{"compound": "wurtzite GaN", "system": "Zn–Cd complex (Zn_Ga–Cd_Ga), global-minimum configuration found for each charge state", "method": "HSE06", "remark": "not checked against measurements", "acceptor ionization energy (−/0) [eV]": 0.43, "pressure coefficient of the (0/-1) charge transition level with respect to the valence band edge [meV/GPa]": 1, "linear pressure coefficient of E_CBM − ε(0/-1) [meV/GPa]": 37}
{"compound": "2H-WSe2 (P63/mmc) with Br on 6.25% of the Se sites (2.0×10²¹ cm⁻³)", "system": "bulk layered crystal, periodic array of neutral dopants, at the undoped r2SCAN+rVV10 lattice, no spin-orbit coupling", "method": "TASK on r2SCAN+rVV10 geometries", "remark": "not checked against measurements; the band is ill-defined at some k-points; the mass is rough, as the band is strongly mixed", "band velocity at E_F normalised to the undoped value after correction for band folding by the dopant array": 0.83}
{"compound": "(101)-oriented alpha-cristobalite SiO2 with 4.9 Q3 Si-OH surface sites per nm²", "system": "loss peak (mostly the O-H stretch of OH bonded to Si) in the infrared difference spectrum (after less before, reacting groups only, field normal to the surface, 20 cm-1 line width) of the step Mg-O-H* + HfCl4 → Mg-O-HfCl3* + HCl (earlier: MgCp2 binds at O-H and loses Cp as CpH, then H2O replaces the grafted group's Cp with OH, releasing CpH), slab model with a cell area of 1.6 nm²", "method": "r2SCAN+rVV10", "remark": "such values missed their lab check in r2SCAN+rVV10; other bonds also changed, which the equation doesn't show; the product may have lower forms", "wave number (harmonic) [cm-1]": 3772}
{"compound": "Bi_3 supported on non-terminated Si(100) with a p(2×2) buckled-dimer structure", "system": "lowest total energy among the structures sampled, no cluster-surface reaction", "method": "PBEsol", "remark": "the same calculation in r2SCAN+rVV10 missed its lab check", "E_b/n relative to isolated adatoms (positive = attractive) [eV]": 0.62, "E_(N−1) + E_1 − E_N (adsorbed clusters and isolated adatom) [eV]": 0.22, "binding energy per atom relative to free atoms (positive = bound) [eV]": 3.50}